Calculated properties

Y4Rh3Pt (P4/mmm), +3% biaxial strain in the (110) plane, other dimensions held / DFT-PBEsol (remark: doubtful) / energy relative to the unstrained cell: 26.89 meV/atom